a-SbTe (atomic ratio Sb:Te = 35:65) / r2SCAN+rVV10 (remark: a learned potential made the glass; its conductivities tend to be high) / Cahill minimum lattice thermal conductivity at room temperature 0.23 W/mK / Cahill–Pohl κ_min in the high-temperature limit 0.24 W/mK / longitudinal wave velocity 2.23 km/s / transverse acoustic velocity 1.16 km/s
a-SiCN:H (51 at.% Si, 21 at.% C, 15 at.% N and 13 at.% H, ρ = 2.253 g/cm³) / r2SCAN (remark: a learned potential made the glass) / zero-frequency dielectric constant 10.770
a-SiB:H (71 at.% Si, 5 at.% B and 24 at.% H, ρ = 1.995 g/cm³) / r2SCAN+rVV10 (remark: a learned potential made the glass; the alloy has partly unmixed) / harmonic phonon specific heat at 500 K 0.991 J/(g K) / harmonic phonon specific heat at 600 K 1.03 J/(g K)
amorphous Sb25As5Te45S25 / r2SCAN+rVV10 (remark: a learned potential made the glass; its conductivities tend to be high) / Cahill minimum lattice thermal conductivity at room temperature 0.26 W/mK / Cahill–Pohl κ_min in the high-temperature limit 0.26 W/mK / longitudinal wave velocity 2.29 km/s / transverse acoustic velocity 1.24 km/s